{"compound": "O vacancy with added H near the interface of Al2O3 on GaN(0001)", "system": "amorphous Al2O3 on GaN(0001) (Ga face), interface no. 1, 0.8 Å from the interface into the Al2O3", "method": "HISS", "remark": "one site in one model; the passivant doesn't stay bonded at the defect; includes a wider rearrangement of the stack; its depth differs with its charge; the same calculation in HSE06 missed its lab check", "transition level above valence band of GaN (+3/+1) [eV]": 1.90}
{"compound": "4H-CSi", "system": "carbon–silicon divacancy (V(C)–V(Si)), 4H polytype, C(h) and Si(k) sites, q = -3, S = 1/2, symmetry ~Cs", "method": "HSE06", "net spin on all the C atoms [electrons]": 0.26, "net spin on all the Si atoms [electrons]": 0.74}